Task: estimate the HSE06 result for Ca5Mg4Y (space group P4/mmm) (remark: doubtful: it includes the strain energy of another functional's geometry).
Answer: E_f 0.0 eV per atom

Task: estimate the PBEsol result for Br3Ca3Sb (space group Pm-3m).
Answer: E_f -1.8 eV per atom

Task: estimate the WC result for anatase TiO2 (space group I41/amd) (remark: doubtful: it includes the strain energy of another functional's geometry).
Answer: E_f -3.1 eV per atom
Measurements on it find a formation enthalpy of -939.7 kJ/mol (anatase, 298 K).

Q: What does HSE06 give for ScGa2F9 (space group P-3m1) (remark: doubtful: it includes the strain energy of another functional's geometry)?
A: The E_f is -3.3 eV per atom.

Task: estimate the r2SCAN result for Ir4MoNi2W5 (space group Cm).
Answer: E_f 0.0 eV per atom

Task: estimate the PBEsol result for CuSTeY (space group P21/c).
Answer: E_f -1.2 eV per atom

Task: estimate the r2SCAN+rVV10 result for Ru3Sc2Si3Ti (space group Amm2).
Answer: E_f -1.0 eV per atom

Q: What does PBEsol give for Hf3Si4Ta2W2Zr (space group Pm)?
A: The E_f is -0.7 eV per atom.